When the (11-20) surface of NiAu2Sb6 (P-31m) (13.6 Å film) is calculated with DFT-PBEsol, the work function is 4.6 eV.

We ran DFT-PBEsol on BInP2(11-20) surface (P3m1) (9.0 Å film) and found that its surface energy γ is -0.1 J/m².

When a neutral Ni vacancy (12-fold site) in SrNi6P2 (P4/mmm) (36-atom cell) is calculated with DFT-PBEsol (remark: doubtful), the cell spin magnetic moment is 2.339 μB.

When ordered In0.75Al0.25P(11-20) surface (R-3m) (9.5 Å film) is calculated with DFT-PBEsol, the N(E) within ~0.2 eV of E_F is 0.320 states/eV per atom.

We ran DFT (r2SCAN) on O4Sr5(101) surface (I4/m) (8.8 Å film) and found that its work function is 2.8 eV.

When a neutral Au vacancy in BaGdAuSe3 (Cmcm) (36-atom cell) is calculated with HISS (remark: doubtful: the k-mesh, or the interpolation on it, may be too coarse), the theoretical largest energy gap near the Fermi level is 2.109 eV.

We ran PET-OMat-S (machine-learned potential) on a neutral Sc vacancy in ScAsSe (I4/mmm) (30-atom cell, from the pure elements) and found that its formation energy E_f is 4.8 eV.

When the Cd_Ag defect in AgPd3Ti2 (P4mm) (1 in 4) is calculated with DFT (r2SCAN), the length of lattice vector a is 3.308 Å, the lattice constant c is 8.642 Å, the mean dopant–neighbour distance over the 10 closest atoms is 2.838 Å and the ΔV/V (per-atom volumes) is 0.721 %.

We ran HISS on the Ca_Sc defect in AlLa2O6Sc (P21/c) (1 in 4) (remark: doubtful) and found that its cell spin magnetic moment is 1 μB.

We ran DFT (LDA) on Cd substituting for Zn (10-fold site) in ZrCu2Zn10 (P-1) (1 in 20) and found that its N(E) within ~0.4 eV of E_F is 0.297 states/eV per atom.

We ran MACE-MPA-0 (machine-learned potential) on the Vac_Zn^× defect (site 2 of 4) in ordered Hg0.5Zn0.5Se0.25Te0.75 (Pm) (32-atom cell, from the pure elements) and found that its formation energy E_f is 1.3 eV.

We ran N12 on Hf substituting for Nb (14-fold site) in Nb3N (Pnma) (1 in 24) and found that its N(E) within ~0.4 eV of E_F is 0.575 states/eV per atom.